| Compound | Space group | Case | Functional | Maximum site-projected spin moment [μB] |
|---|---|---|---|---|
| Mg2MoInO6 | R3 | +2% (0001) biaxial strain, out-of-plane dimension fixed | DFT-LDA | 0.683 |